BaAuTiTaO₆ [#216], (211) facet by r2SCAN (remark: may be polar) -> surface energy γ 1.36 J/m2
Cu2ZnTiS4 [I-4], (123) surface by r2SCAN (remark: perhaps lowered by a distortion) -> surface energy γ 0.59 J/m2
HfAs₂S₂ [#166], (0001) facet by r2SCAN+rVV10 -> surface energy γ 0.13 J/m2
DyMgB₄ [#65], (131) facet by r2SCAN -> surface energy γ 1.93 J/m2
CaLaAgSeS₂ [#160], (112̄0) facet by r2SCAN -> surface energy γ 0.66 J/m2
Ba2Sn [Fm-3m], (111) surface by r2SCAN+rVV10 -> surface energy γ 0.40 J/m2
TlPb₂InSe₄ [#12], (201̄) facet by r2SCAN -> surface energy γ 0.21 J/m2
Ag₂MgGeTe₄ [#7], (032) facet by r2SCAN+rVV10 -> surface energy γ 0.38 J/m2
Pb₄La₄Ti₇O₂₄ [#143], (101̄0) facet by r2SCAN -> surface energy γ 1.07 J/m2
3R-MoS2 [R3m], (11-20) surface by r2SCAN+D4 -> surface energy γ 2.09 J/m2
AsOCl [P212121], (100) surface by r2SCAN+D4 -> surface energy γ 0.13 J/m2
GaSbTe [#62], (001) facet by r2SCAN -> surface energy γ 0.04 J/m2
Sr₂Pd₂Al [#71], (001) facet by r2SCAN -> surface energy γ 0.62 J/m2
Re2GaAlSi2 [P4mm], (001) surface by r2SCAN (remark: may be polar) -> surface energy γ 2.02 J/m2
spinel MnCr2S4 [Fd-3m], (311) surface by r2SCAN -> surface energy γ 1.01 J/m2
RaZnCl2F2 [Cmc21], (100) surface by r2SCAN -> surface energy γ 0.25 J/m2
Rh₃GaBi₂ [#189], (0001) facet by r2SCAN -> surface energy γ 0.70 J/m2
Cs₅KTi₂O₇ [#7], (101) facet by r2SCAN -> surface energy γ 0.23 J/m2
WC-type zirconium monosulfide, (101̄1) facet by r2SCAN -> surface energy γ 1.64 J/m2
TbFe₆Sn₄ [#166], (101̄1) facet by r2SCAN -> surface energy γ 1.02 J/m2
Si₁₁As₄ [#216], (211) facet by r2SCAN (remark: may be polar) -> surface energy γ 1.22 J/m2
NaMgCl₃ [#62], (101) facet by r2SCAN -> surface energy γ 0.30 J/m2
Bi₂Nb₃Te₅ [#217], (321) facet by r2SCAN+rVV10 (remark: may be polar) -> surface energy γ 1.07 J/m2
SrPt₂Ge₂ [#139], (105) facet by r2SCAN (remark: perhaps lowered by a distortion) -> surface energy γ 0.81 J/m2